a free-standing (110) film of 12 cation layers cut from monoclinic (P21/c) ZrO2, bare / r2SCAN+rVV10 (remark: not checked against measurements) / surface stress along the cell's 5.29 Å edge (positive if tensile): -2.64 N/m / surface stress perpendicular to the cell's 5.29 Å edge (positive if tensile): 1.54 N/m / magnitude of the shear surface stress along the cell's 5.29 Å edge: 0.24 N/m